First-principles data

formula	symmetry	system	functional	remark	surface energy σ [J m-2]	experiment
ordered Hg0.2Zn0.8Te(100)	Imm2	4.3 Å thick	LDA	doubtful: it includes the strain energy of another functional's geometry	0.4	-
ordered Hg0.5Zn0.5Se(100)	Pna2_1	3.6 Å thick	HSE06	-	0.2	-
LaHfGe3	P63/mmc	(11-20) surface, 12.8 Å film	GGA-PBEsol	-	1.4	-
zirconium niobium carbide (ZrNb2C2)	Immm	(100)-oriented surface, 9.7 Å thick	GGA-PBEsol	-	3.4	-
calcium cadmium antimonide (Ca2CdSb2)	Pnma	(100)-oriented surface, 10.7 Å thick	GGA-PBEsol	-	0.5	-
MoCo3Al2 intermetallic	P4/mmm	(101)-oriented surface, 5.2 Å thick	GGA-PBEsol	-	3.0	-
BaN3Cl(010)	P2_1/m	8.9 Å thick	PET-MAD-S 1.6 (machine-learned potential)	-	0.4	-
Sr2MnO3F(100)	P4/nmm	9.5 Å thick	optB88-vdW	not the ground state; doubtful: it includes the strain energy of another functional's geometry	1.1	-
TeSe(010)	P2_12_12_1	6.6 Å thick	r²SCAN	doubtful: it includes the strain energy of another functional's geometry	0.0	-
cesium indium bismuth hydride (CsInBiH)	P3m1	(11-20)-oriented surface, 9.5 Å thick	LAK	doubtful: it includes the strain energy of another functional's geometry	0.3	-
barium orthogermanate(001)	I4/mmm	19.4 Å thick	MACE-MPA-0 (machine-learned potential)	-	0.4	-
potassium calcium tin sulfide (K2CaSn2S4)	C2/m	(100)-oriented surface, 13.0 Å thick	PET-OMAD-S (machine-learned potential)	-	0.3	-
Mg2LaPd intermetallic	Cmcm	(110)-oriented surface, 11.9 Å thick	optB88-vdW	doubtful: it includes the strain energy of another functional's geometry	1.1	-
Ca2MoN3	P-1	(100) surface, 9.8 Å film	r2SCAN+D3(BJ)	-	1.4	-
nickel vanadium oxide (NiVO4)	C2/m	(001)-oriented surface, 12.0 Å thick	CHGNet 0.3.0 (machine-learned potential)	-	0.2	-
FeCo2Ga intermetallic	Fm-3m	(110)-oriented surface, 8.0 Å thick	HSE06	doubtful: it includes the strain energy of another functional's geometry	1.9	-
AuAg4Al	Cmmm	(010) surface, 18.8 Å film	r2SCAN+SOC	doubtful: it includes the strain energy of another functional's geometry	1.1	-
potassium sodium vanadium oxide (KNa2VO4)	I-42m	(100)-oriented surface, 11.5 Å thick	GGA-PBEsol	-	0.5	-
HgSn3SbAs(010)	P2_1/m	4.1 Å thick	MACE-MPA-0 (machine-learned potential)	-	0.2	-
lead sulfide(11-20)	P6_3/mmc	8.1 Å thick	r²SCAN	-	0.3	-
Sc3Ru2Pt intermetallic	P4/mmm	(110)-oriented surface, 9.1 Å thick	HSEsol	doubtful: it includes the strain energy of another functional's geometry	2.2	-
Nb2Mn3Al intermetallic	P6_3/mmc	(10-10)-oriented surface, 12.5 Å thick	HSE06	doubtful: it includes the strain energy of another functional's geometry	2.3	-
platinum(10-11)	P6_3/mmc	8.6 Å thick	HSE06	doubtful: it includes the strain energy of another functional's geometry	1.6	Pt (Fm-3m): mean surface energy = 2.28 J/m² (solid at melting point)
NiBi4 intermetallic	P4/nbm	(100)-oriented surface, 9.7 Å thick	r²SCAN	doubtful: it includes the strain energy of another functional's geometry	0.3	-